Task: estimate the r²SCAN result for a Ga atom (bonded to 4 O; 3.60 Å from the defect) at interstitial H (charge +1; as a hydroxyl; nearest metals Ga at 2.3 Å, In at 2.5 Å, In at 2.5 Å, Ga at 2.6 Å and Ga at 2.8 Å) in amorphous In-Ga-Zn-O (In:Ga:Zn = 1:4:1) (remark: such values missed their lab check; a learned potential made the glass).
Answer: C_Q (e²qQ/h) of ⁷¹Ga 11.8 MHz and electric field gradient asymmetry parameter 0.77